Computed values

Calculations on In3O4 (space group P1) with r2SCAN yield a net magnetic moment of 0.00 μB per atom.
Calculations on RbTlO2 (space group I-42d) with r2SCAN yield a net magnetic moment of 0.00 μB per atom.